pristine AlN(10-10), surface Al atom (bonded to 3 N, and to Co of the adsorbate; level with the adsorbate-free surface's top heavy atom) beside intact adsorbed CoCp(CO)2, coverage 1.08 × 10¹⁴ cm⁻²
functional: PBEsol ΔSCF on r2SCAN+rVV10 geometries
remark: its lab check passed, but had no case like this
ΔEB(Al 2p3/2) relative to the substrate line: 0.29 eV

hydroxylated α-Al2O3(0001) surface with 15.3 bridging OH groups per nm², Al atom (bonded to 4 Cl) of intact adsorbed Al2Cl6, coverage 0.73 × 10¹⁴ cm⁻²
functional: HSE06 ΔSCF on r2SCAN+rVV10 geometries
remark: not checked against measurements; partly dissociated, with a bond stretched by over 18%
Al 2p3/2 binding energy shift relative to Al bonded to 4 Cl in gas-phase Al2Cl6: -3.91 eV

clean Co(0001), Al atom (in CH3Al; bonded to C, and to 3 Co of the surface) of reacted AlMeCl2 (split into CH3Al (on Co) and 2 × Cl (on Co)), coverage 1.19 × 10¹⁴ cm⁻²
functional: r2SCAN ΔSCF on r2SCAN+rVV10 geometries
remark: not checked against measurements; other products may be lower
core-level Al 2p3/2 binding-energy shift (relative to Al bonded to C and 2 Cl in gaseous AlMeCl2, after adding the adsorbate-free surface's work function): -4.03 eV
initial-state part of the Al 2p3/2 shift (relative to Al bonded to C and 2 Cl in gaseous AlMeCl2, after adding the adsorbate-free surface's work function): -0.54 eV
final-state (screening) part of the Al 2p3/2 shift (relative to Al bonded to C and 2 Cl in gaseous AlMeCl2, after adding the adsorbate-free surface's work function): -3.49 eV